Q: What does r²SCAN give for the bcc W(110) / 7 atomic planes of Ta-terminated rock-salt TaN(111) / fcc Cu(111) junction (written from the bottom layer up, lattice-matched with 10:9:12 surface cells, strains up to 4.1%, close-packed rows misoriented by 0° at the lower interface and 29° at the upper) (remark: an idealized interface; a lower structure may exist)?
A: The interlayer spacing between the TaN and the upper Cu is 2.26 Å, the smallest nitrogen-copper distance between the TaN and the upper Cu is 3.47 Å and the smallest tantalum-copper distance between the TaN and the upper Cu is 2.50 Å.

Q: What does r²SCAN give for the face-centred cubic Ir(111) contact with a 4-atomic-layer rocksalt-structure TiN(001) interlayer (stacking sequence from the bottom, 16:11:16 surface-cell match, coherency strain at most 2.4%, relative azimuthal rotation of close-packed rows between neighbours 4° then 4°, untwinned leads of identical orientation) (remark: an idealized interface; a lower structure may exist)?
A: The spacing between the last plane of the lower Ir and the terminal TiN plane is 1.93 Å, the minimum Ir-N distance at the interface between the lower Ir and the TiN is 2.00 Å and the minimum Ir-Ti distance at the interface between the lower Ir and the TiN is 2.66 Å.

Task: estimate the r²SCAN result for the rock-salt ZrN(001) / bcc W(110) junction (listed from the bottom up, matched at 4:6 surface cells, strained by up to 1.8%, each crystal's close-packed rows turned from the last one's by 11°) (remark: an idealized interface).
Answer: interlayer spacing (between the lower ZrN and the upper W) 2.55 Å, N–W distance of closest approach between ZrN and the W on top of it 2.25 Å and Zr–W distance of closest approach between ZrN and the W on top of it 2.65 Å

Task: estimate the r²SCAN result for the junction of (111)-oriented fcc aluminum with (110)-oriented C11b-phase WSi2 (stacking from bottom to top, 7:3 coincidence cell, strain ≤ 2.6%, close-packed rows rotated by 19° from one crystal to the next) (remark: an idealized interface).
Answer: interlayer separation at the Al/WSi2 interface, Al underneath 2.34 Å, smallest Al–Si spacing between the lower Al and the upper WSi2 2.58 Å and smallest Al–W spacing between the lower Al and the upper WSi2 2.63 Å

Task: estimate the r²SCAN result for the Al-terminated θ-CuAl2(110) / 7 atomic planes of Ti-terminated rock-salt TiN(111) / Al-terminated θ-CuAl2(110) junction (written from the bottom layer up, lattice-matched with 7:19:7 surface cells, strains up to 1.8%, close-packed rows misoriented by 10° at the lower interface and 10° at the upper) (remark: an idealized interface).
Answer: vertical distance between the facing atomic planes of TiN and the CuAl2 below it 2.11 Å, nearest-neighbor Al-N distance (shortest) across the lower TiN/CuAl2 interface 3.30 Å, nearest-neighbor Al-Ti distance (shortest) across the lower TiN/CuAl2 interface 2.56 Å, nearest-neighbor Cu-N distance (shortest) across the lower TiN/CuAl2 interface 3.34 Å and nearest-neighbor Cu-Ti distance (shortest) across the lower TiN/CuAl2 interface 2.49 Å

Q: What does r²SCAN give for the C40 VSi2(0001) / 7 atomic planes of N-terminated rock-salt TiN(111) / C40 VSi2(0001) junction (written from the bottom layer up, lattice-matched with 3:7:3 surface cells, strains up to 0.6%, close-packed rows misoriented by 18° at the lower interface and 18° at the upper) (remark: an idealized interface; a lower structure may exist)?
A: The layer spacing where TiN meets the upper VSi2 slab is 1.19 Å, the minimum N-Si distance at the interface between the TiN and the upper VSi2 is 1.72 Å, the minimum N-V distance at the interface between the TiN and the upper VSi2 is 1.99 Å, the minimum Ti-Si distance at the interface between the TiN and the upper VSi2 is 2.68 Å and the minimum Ti-V distance at the interface between the TiN and the upper VSi2 is 2.74 Å.

Q: What does r²SCAN give for 7 atomic layers of N-terminated rocksalt TiN(111) between MnP-type PtSi(010) leads (written from the bottom layer up, lattice-matched with 3:13:3 surface cells, strains up to 2.8%, close-packed rows misoriented by 1° at the lower interface and 1° at the upper) (remark: an idealized interface; a lower structure may exist)?
A: The layer spacing where TiN meets the upper PtSi slab is 1.73 Å, the minimum N-Si distance at the interface between the TiN and the upper PtSi is 1.72 Å, the minimum N-Pt distance at the interface between the TiN and the upper PtSi is 2.05 Å, the minimum Ti-Si distance at the interface between the TiN and the upper PtSi is 2.58 Å and the minimum Ti-Pt distance at the interface between the TiN and the upper PtSi is 3.07 Å.

Task: estimate the r²SCAN result for the face-centred cubic Rh(111) contact with a 4-atomic-layer rocksalt-structure TaN(001) interlayer (bottom/middle/top, surface cell ratio 15:10:15, ε_max = 2.2%, in-plane rotation of close-packed rows between adjacent crystals 4° (lower interface), 4° (upper interface), twin-related leads) (remark: an idealized interface).
Answer: interlayer spacing between the TaN and the upper Rh 2.48 Å, smallest nitrogen-rhodium distance between the TaN and the upper Rh 2.55 Å and smallest tantalum-rhodium distance between the TaN and the upper Rh 2.37 Å